Simulation summary

With r²SCAN+rVV10, we obtain for Si(100) 2×1 with both atoms of every dimer bearing one H, and F in place of 0.8 H per nm² (1.18 nm² surface cell) (remark: from a provisional projection) a back-bond strength as mean ICOHP before modification, Si–Si bonds that stay intact at surface Si bonding to 1 added F of -5.35 eV and a back-bond strength as mean ICOHP after modification, intact Si–Si bonds of surface Si bonded to 1 added F of -5.48 eV.

Calculations on a rearranged form of amorphous SiO2 with OH, after adsorbing 1.4 HCl per nm² (1.45 nm² cell) with r²SCAN+rVV10 (remark: a rebuilt layer, which a real surface needn't reach; from a provisional projection; one patch of a glass that a learned potential made) yield a mean ICOHP in the starting surface of the oxygen–silicon back bonds that remain intact, surface O subsequently bonded to 1 added H of -8.94 eV and an average O-Si back-bond ICOHP after surface modification (unbroken bonds, surface O with 1 added H) of -8.82 eV.

With r²SCAN+rVV10, we obtain for F/NH-terminated β-Si3N4(0001) (6.0 F/nm², 6.0 NH/nm²) after adsorption of 4.0 HF/nm² (1.50 nm² surface cell) (remark: a rebuilt layer, which a real surface needn't reach; from a provisional projection) a mean ICOHP in the starting surface of the nitrogen–silicon back bonds that remain intact, surface N subsequently bonded to 1 added H of -8.19 eV and an average N-Si back-bond ICOHP after surface modification (unbroken bonds, surface N with 1 added H) of -8.78 eV.